Crystal	Space group	Method	Result
tetragonal TlPb2Ta3O10	P4/mmm, no. 123	r2SCAN meta-GGA	conduction-band density of states effective mass 0.89 m0; lightest principal electron mass 0.30 m0; splitting between the lowest and next conduction bands at the conduction band minimum 0.22 eV; hole DOS mass 1.26 m0; lowest hole effective mass in any crystal direction 0.51 m0; largest principal effective mass of holes 3.52 m0
tetragonal Li2Au	I4/mcm, no. 140	r2SCAN meta-GGA	volume 17.9 Å³ per atom